DFT results

[HSE06] MnCsSbS₃ (Cmcm): calculated VBM–CBM gap = 0.9 eV
[HSE06] InKS₂ (C2/c): calculated VBM–CBM gap = 3.2 eV
[GW (G0W0 from r²SCAN)] PtCoCuS₄ (Imma): calculated VBM–CBM gap = 1.0 eV
[HSE06] Ag₂CsF₆ (R3̄): calculated VBM–CBM gap = 1.3 eV
[GW (G0W0 from r²SCAN)] BaTi4O9 (Pmmn): calculated VBM–CBM gap = 4.7 eV [experiment: band gap 3.7 eV]
[HSE06] VPtO₄ (I4₁md): calculated VBM–CBM gap = 2.1 eV
[r²SCAN] Ca4InGe3 (Pmm2): calculated VBM–CBM gap = 0.0 eV
[r²SCAN] Ba5PtAg2O (Cmc21): calculated VBM–CBM gap = 0.0 eV
[r²SCAN] BiP₃O₉ (P2₁/c): calculated VBM–CBM gap = 5.3 eV
[HSE06] Ti₂N₂S (P6₃/mmc): calculated VBM–CBM gap = 0.3 eV
[HSE06] SnZnBa (P6₃/mmc): calculated VBM–CBM gap = 0.0 eV
[r²SCAN] ordered Sr₀.₅Ca₀.₅YIn₂ (R3̄m): calculated VBM–CBM gap = 0.0 eV
[HSE06] Bi3Zn2Ta3O14 (R-3m): calculated VBM–CBM gap = 3.6 eV
[HSE06] ZnN₆O₁₄ (Fdd2): calculated VBM–CBM gap = 3.1 eV
[HSE06] BiSr₃O₆ (R3̄): calculated VBM–CBM gap = 0.3 eV
[HSE06] MnFe3Cr2(PO4)6 (P1): calculated VBM–CBM gap = 3.0 eV
[r²SCAN] Cu4Te5Se (Pmmn): calculated VBM–CBM gap = 0.0 eV
[HSE06] Am2Br5 (P21/m): calculated VBM–CBM gap = 0.0 eV
[HSE06] PbWO3(SeO3) (P-1): calculated VBM–CBM gap = 3.9 eV
[HSE06] NpAg₂Tl₂S₄ (C2/m): calculated VBM–CBM gap = 1.7 eV
[HSE06] TlRbSe₅ (Cm): calculated VBM–CBM gap = 1.2 eV
[HSE06] ZnCeCsS₃ (Cmcm): calculated VBM–CBM gap = 3.3 eV
[HSE06] Mn₃CrP₆O₂₄ (R3): calculated VBM–CBM gap = 1.0 eV
[HSE06] PtLa₆O₁₂ (R3̄): calculated VBM–CBM gap = 1.1 eV